First-principles data

Compound	Space group	Method	Result
CsKSe3	Cmc21	PET-MAD-S 1.6 (machine-learned potential)	Hill-averaged shear modulus G_H 9.01 GPa; isotropic Young's modulus in the Voigt–Reuss–Hill (VRH) scheme 22.56 GPa; highest Gamma-point phonon wavenumber of the calculated cell 257.3 cm^-1; E_mix (ref. Cs2Se3 and K2Se3, both Cmc21) 0.582 meV per atom; ν_VRH 0.252; longitudinal sound velocity v_l (polycrystalline) 2.643 km s⁻¹
monoclinic TaNbC2	C2/m	PET-MAD-S 1.6 (machine-learned potential)	Hill-averaged shear modulus G_H 132.8 GPa; isotropic Young's modulus in the Voigt–Reuss–Hill (VRH) scheme 335.1 GPa
orthorhombic Sn2SiGeO8	Immm	SevenNet-0 (machine-learned potential)	Hill-averaged shear modulus G_H 107.0 GPa; isotropic Young's modulus in the Voigt–Reuss–Hill (VRH) scheme 275.2 GPa; highest Gamma-point phonon wavenumber of the calculated cell 786.8 cm^-1; E_mix (ref. SnSiO4 and SnGeO4, both Cmmm) 4.600 meV per atom; ν_VRH 0.286; longitudinal sound velocity v_l (polycrystalline) 7.695 km s⁻¹
orthorhombic Mg2Zn2SeTe3	Pmm2	PET-OMAD-S+D3(BJ) (machine-learned potential)	Hill-averaged shear modulus G_H 16.08 GPa; isotropic Young's modulus in the Voigt–Reuss–Hill (VRH) scheme 43.38 GPa; highest Gamma-point phonon wavenumber of the calculated cell 298.8 cm^-1
rhombohedral Sc2GaAlO6	R3	SevenNet-0+D3(BJ) (machine-learned potential)	Hill-averaged shear modulus G_H 82.36 GPa; isotropic Young's modulus in the Voigt–Reuss–Hill (VRH) scheme 215.3 GPa; second-order elastic constant C11 333.2 GPa; second-order elastic constant C12 166.3 GPa; second-order elastic constant C13 115.7 GPa; second-order elastic constant C33 248.2 GPa
cubic SiGe7	P-43m	PET-MAD-S 1.6 (machine-learned potential)	Hill-averaged shear modulus G_H 39.52 GPa; isotropic Young's modulus in the Voigt–Reuss–Hill (VRH) scheme 98.63 GPa; enthalpy of mixing ΔH_mix with respect to pure Fd-3m silicon and Fd-3m germanium 1.223 meV per atom; ν_VRH 0.248; calculated Vickers hardness (empirical relation) 5.968 GPa; longitudinal sound velocity v_l (polycrystalline) 4.885 km s⁻¹
triclinic Pt5Au3Ag2	P1	EAM (force field)	Hill-averaged shear modulus G_H 43.16 GPa; isotropic Young's modulus in the Voigt–Reuss–Hill (VRH) scheme 121.0 GPa; highest Gamma-point phonon wavenumber of the calculated cell 195.1 cm^-1; E_mix (ref. Au4Ag and Pt4Ag, both C2/m) 141.5 meV per atom
orthorhombic MgInAl2Si2	Pmn2_1	PET-MAD-S 1.6 (machine-learned potential)	Hill-averaged shear modulus G_H 18.94 GPa; isotropic Young's modulus in the Voigt–Reuss–Hill (VRH) scheme 51.89 GPa
cubic Al4As3P	P-43m	GFN1-xTB (tight binding)	Hill-averaged shear modulus G_H 30.43 GPa; isotropic Young's modulus in the Voigt–Reuss–Hill (VRH) scheme 79.51 GPa; highest Gamma-point phonon wavenumber of the calculated cell 386.2 cm^-1; E_mix (ref. AlP and AlAs, both F-43m) -20.06 meV per atom; ν_VRH 0.306; calculated Vickers hardness (empirical relation) 4.595 GPa
orthorhombic HfTaB4	Immm	PET-OMat-S (machine-learned potential)	Hill-averaged shear modulus G_H 227.8 GPa; isotropic Young's modulus in the Voigt–Reuss–Hill (VRH) scheme 532.6 GPa; highest Gamma-point phonon wavenumber of the calculated cell 800.6 cm^-1; E_mix (ref. HfB2 and TaB2, both P6/mmm) -28.99 meV per atom; ν_VRH 0.169; longitudinal sound velocity v_l (polycrystalline) 6.997 km s⁻¹
orthorhombic Ti4TaNbRu6	Amm2	PET-OMAD-S (machine-learned potential)	Hill-averaged shear modulus G_H 88.52 GPa; isotropic Young's modulus in the Voigt–Reuss–Hill (VRH) scheme 234.2 GPa; highest Gamma-point phonon wavenumber of the calculated cell 313.8 cm^-1; E_mix (ref. Ti2TaRu3 and Ti2NbRu3, both Cmmm) -0.367 meV per atom; ν_VRH 0.323; longitudinal sound velocity v_l (polycrystalline) 5.776 km s⁻¹
monoclinic In5P2AsSb2	Cm	PET-OMat-S (machine-learned potential)	Hill-averaged shear modulus G_H 24.71 GPa; isotropic Young's modulus in the Voigt–Reuss–Hill (VRH) scheme 62.80 GPa; ν_VRH 0.271; calculated Vickers hardness (empirical relation) 3.731 GPa; longitudinal sound velocity v_l (polycrystalline) 3.912 km s⁻¹; transverse elastic wave velocity in the polycrystal 2.193 km s⁻¹
rock-salt ScN	Fm-3m	r2SCAN	Hill-averaged shear modulus G_H 167.7 GPa; isotropic Young's modulus in the Voigt–Reuss–Hill (VRH) scheme 398.3 GPa; second-order elastic constant C11 417.5 GPa; second-order elastic constant C12 110.3 GPa; second-order elastic constant C44 177.7 GPa; ν_VRH 0.188
Ti3CoPd2Ge3	Amm2	SevenNet-0 (machine-learned potential)	Hill-averaged shear modulus G_H 33.53 GPa; isotropic Young's modulus in the Voigt–Reuss–Hill (VRH) scheme 92.85 GPa; highest Gamma-point phonon wavenumber of the calculated cell 250.0 cm^-1; E_mix (ref. TiPdGe and TiCoGe, both P31m) -4.946 meV per atom; ν_VRH 0.385; longitudinal sound velocity v_l (polycrystalline) 4.817 km s⁻¹
trigonal Ir3Co7	P3m1	SevenNet-l3i5 (machine-learned potential)	Hill-averaged shear modulus G_H 95.97 GPa; isotropic Young's modulus in the Voigt–Reuss–Hill (VRH) scheme 252.7 GPa; second-order elastic constant C11 391.3 GPa; second-order elastic constant C12 220.3 GPa; second-order elastic constant C13 124.0 GPa; second-order elastic constant C33 365.4 GPa
trigonal CoNiCu	P3m1	PET-OMat-S (machine-learned potential)	Hill-averaged shear modulus G_H 75.60 GPa; isotropic Young's modulus in the Voigt–Reuss–Hill (VRH) scheme 198.6 GPa; second-order elastic constant C11 311.7 GPa; second-order elastic constant C12 129.0 GPa; second-order elastic constant C13 98.84 GPa; second-order elastic constant C33 319.4 GPa